DFT results

Within DFT-PBEsol, a (110)-oriented surface of dreyerite (bismuth orthovanadate) (5.2 Å thick) is found to have a theoretical minimum vertical band gap of 3.222 eV.